formula & symmetry & theory & result \\
\hline
Cs4VPo4 & P42/nmc & r2SCAN+rVV10 & volume 51.2 Å³ per atom \\
Mn2PdCuSb2 (manganese palladium copper antimonide) & R3m & DFT-r2SCAN & field gradient Vzz (Pd) 0.75 ×10²¹ V/m²; field gradient's asymmetry (Pd) 0.00; quadrupole coupling size (Pd) 11.9 MHz; highest NQR line (Pd) 3.58 MHz; field gradient Vzz (Cu) -0.67 ×10²¹ V/m²; field gradient's asymmetry (Cu) 0.00 \\
La3IrSi2 (lanthanum iridium silicide) & Pnma & DFT-r2SCAN & calculated band gap with spin-orbit coupling 0.00 eV \\
YMnFeB2 (yttrium manganese iron boride) & I-4m2 & DFT-r2SCAN & mean interband ε2 from 800 to 2500 nm 31 \\
intermetallic BaPt3Au2 & P6/mmm & DFT-r2SCAN & elastic constant (C11) 199 GPa; elastic constant (C12) 94.2 GPa; elastic constant (C13) 103 GPa; elastic constant (C33) 256 GPa; elastic constant (C44) 51.5 GPa \\
intermetallic YScNiRh & F-43m & DFT-r2SCAN & nearest neighbours (Sc–Ni) 2.85 Å; nearest neighbours (Y–Ni) 2.85 Å; nearest neighbours (Y–Rh) 2.85 Å \\
Ba2Pd3CuGa4 & P-4m2 & DFT-r2SCAN & states at the Fermi level per eV per atom of its element (Ba 5d) 0.51; states at the Fermi level per eV per atom of its element (Pd 4d) 0.21; states at the Fermi level per eV per atom of its element (Cu 3d) 0.10; states at the Fermi level per eV per atom of its element (Ga 4s) 0.058; states at the Fermi level per eV per atom of its element (Ga 4p) 0.65 \\
DyNi2Si2 (dysprosium nickel silicide) & I4/mmm & DFT-r2SCAN & colour CIELAB (L*) 70; colour CIELAB (a*) 9; colour CIELAB (b*) 3; colour CIELAB (C*) 9 \\
C6H6BIO2 & P-1 & r2SCAN+rVV10 & electron density of states mass 3.3 m_e; effective density of conduction states at 300 K 1.5e+20 per cm³; distance to the next conduction band 0.16 eV; hole mass 5.5 m_e; hole density of states mass 5.1 m_e; effective density of valence states at 300 K 2.9e+20 per cm³ \\
KPuTe4 (potassium plutonium telluride) & P4/nbm & r2SCAN+rVV10 & field gradient Vzz (K) -0.39 ×10²¹ V/m²; field gradient's asymmetry (K) 0.02; quadrupole coupling size (K) 0.564 MHz; highest NQR line (K) 0.282 MHz; field gradient Vzz (Te) 70.6 ×10²¹ V/m²; field gradient's asymmetry (Te) 0.25 \\
C14H11N3S & C2 & r2SCAN+rVV10 shifted to the HSE06 gap & refractive index at long wavelengths 1.90; electronic permittivity 3.61; refractive index at 589 nm 1.98; birefringence at long wavelengths 0.094; birefringence at 589 nm 0.103; Abbe number 14 \\
PbLa3VO8 (lead lanthanum vanadium oxide) & Cmcm & DFT-r2SCAN & mean Bader basin volume (Pb) 22.5 Å³; mean Bader basin volume (La) 19.0 Å³; mean Bader basin volume (V) 7.4 Å³; mean Bader basin volume (O) 15.3 Å³ \\
CaMg2CrN4 (calcium magnesium chromium nitride) & Pmn21 & DFT-HSE06 & calculated band gap 2.87 eV \\
intermetallic ZrPd4Pt3 & Immm & DFT-r2SCAN & states at the Fermi level 0.67 per eV per atom \\
intermetallic TiNi4Au & F-43m & DFT-r2SCAN & bulk modulus 210 GPa \\
Sb2O2S & P21/m & r2SCAN+rVV10 & electrons per atom (filled shells, Sb 5s) 1.6; band centre from the valence band top (filled shells, Sb 5s) -6.84 eV; electrons per atom (filled shells, Sb 5p) 1.8; band centre from the valence band top (filled shells, Sb 5p) -3.27 eV; electrons per atom (filled shells, O 2p) 5.0; band centre from the valence band top (filled shells, O 2p) -3.33 eV \\